r2SCAN+D3(BJ) predicts that ordered Ta0.5Nb1.5Se [No. 99] (-1.5% biaxial strain in the (001) plane) has an atomic volume of 18 A^3/atom. MACE-MPA-0 (machine-learned potential) gives ordered Ti3RuZn1.5Cd0.5 [No. 107] a transverse sound velocity v_t of the polycrystalline aggregate of 2.655 km/s and a θ_D^el of 353.6 K. DFT-PBEsol predicts that TaW3 [No. 129] has an atomic volume of 16 A^3/atom. DFT (r2SCAN) predicts that CoSnCl6 [R-3] has a K_0 of 33 GPa. DFT (r2SCAN) gives Ag3Al5 [No. 99] a computed band gap E_g of 0.0 eV. hybrid DFT (HSE06) predicts that Ge3Si [P3m1] (-2% biaxial strain in the (0001) plane) has a computed band gap E_g of 0.6 eV. HISS predicts that Ba2PdCuAl6 [No. 166] has a computed band gap E_g of 0.0 eV. MACE-MPA-0 (machine-learned potential) gives ordered Mg0.25Cd0.75Te [No. 156] (-1% uniaxial strain along [1-100]) an atomic volume of 36 A^3/atom. DFT-PBEsol gives AgMnSe2 [No. 122] (remark: not the ground state) an atomic volume of 23 A^3/atom. DFT (r2SCAN) gives MgRh2NiC [No. 123] (-1.6% biaxial strain in the (110) plane) (remark: without LO-TO splitting) a top zone-centre optical mode of 601 cm-1. r2SCAN+rVV10 predicts that Ta2NbSnS8 [No. 25] has a mean density of states in a window of roughly ±0.4 eV centred on E_F of 0.456 states/eV per atom. DFT (LDA) predicts that Ti2Re [No. 164] has an atomic volume of 15 A^3/atom.